Simulation summary

| crystal | theory | remark | work of separation to the crystal's plain, relaxed faces [J/m²] |
|---|---|---|---|
| the Σ31 (651)[-111] symmetric tilt grain boundary in bcc Ta | r2SCAN | not checked against measurements; may depend on the cell's size | 4.38 |